r²SCAN+D3(BJ)-ATM+SOC predicts that W<sub>2</sub>ThLaB<sub>8</sub> [Amm2] (+1.5% biaxial strain in the (001) plane) has a volume of 11.6 Å³ per atom.

rigid-ion Morse (force field) gives SnZrBa<sub>2</sub>O<sub>6</sub> [P4/mmm] (at 3 GPa) a volume of 14.2 Å³ per atom.

RPBE gives Ga<sub>2</sub>Li [Fm-3m] an elastic constant C44 of 5.60 GPa, a Poisson's ratio (Hill average) of 0.424, a longitudinal speed of sound in a polycrystal of 2.945 km/s, a transverse speed of sound in a polycrystal of 1.068 km/s and an elastic Debye temperature of 135.9 K.

PET-OMat-S (machine-learned potential) predicts that NiCo<sub>2</sub>Ir [P4/mmm] (remark: not the ground state) has an elastic constant C44 of 156.7 GPa, a Poisson's ratio (Hill average) of 0.207, a longitudinal speed of sound in a polycrystal of 4.860 km/s, a transverse speed of sound in a polycrystal of 2.955 km/s and an elastic Debye temperature of 426.0 K.

MACE-MPA-0 (machine-learned potential) gives SnAg<sub>2</sub>Au<sub>3</sub> [C2/m] (+2.4% biaxial strain in the (001) plane) a volume of 19.6 Å³ per atom.

GGA-PBEsol gives gamma-Si3N4 [Fd-3m] (+1.6% biaxial strain in the (110) plane) an energy relative to the unstrained cell of 9.708 meV/atom and a mean in-plane stress, positive in tension of 11.69 GPa.

HSE06@PBE gives a sheet of Sb3InSe2Te4 (-0.75% uniaxial strain in its plane, at right angles to a shortest lattice vector) a calculated smallest direct gap of 1.325 eV.

r²SCAN predicts that TiHf<sub>4</sub>C<sub>2</sub>N<sub>3</sub> [R3m] (+1.5% uniaxial strain along [0001], other dimensions held) has a mean distance to the nearest neighbour of 2.249 Å, a shortest distance from Ti to its first shell of neighbours of 2.201 Å and a longest distance from Ti to its first shell of neighbours of 2.232 Å.

rev-vdW-DF2 gives Bi<sub>2</sub>Sn<sub>2</sub>Te<sub>5</sub> [R3m] an energy of formation of -0.24 eV per atom.

HSE03 gives a 2D slab of PtZrS<sub>2</sub>Se<sub>2</sub> an ionization potential of 5.77 eV.

revPBE gives Ta4RuS8 [P-3m1] (+3% biaxial strain in the (0001) plane) a density of states within about 0.4 eV of the Fermi level of 0.473 states/eV per atom.

MACE-MPA-0 (machine-learned potential) predicts that ordered PbTe<sub>0.75</sub>Se<sub>0.25</sub> [Pm-3m] (remark: without LO-TO splitting) has a top optical phonon of 74 cm⁻¹.

rev-vdW-DF2 predicts that ReSnS<sub>4</sub> [P3m1] (at 0.5 GPa) has a net moment of 0.14 μB per atom.

WC predicts that alpha-Zr (+2.25% shear strain between [0001] and [1-100]) has a density of states within about 0.2 eV of the Fermi level of 1.044 states/eV per atom and a mean Fermi velocity of 3.176 10⁵ m/s.

DFT-LDA gives GaIn<sub>5</sub>P<sub>6</sub> [Pm] (-4.5% uniaxial strain along [010], other dimensions held) (remark: doubtful) an energy relative to the unstrained cell of 20.67 meV/atom.

GGA-PBEsol predicts that trigonal K<sub>1.5</sub>Na<sub>0.5</sub>CrO<sub>4</sub> (+1% biaxial strain in the (10-10) plane) (remark: doubtful) has a mean electron mass of 4.61 electron masses.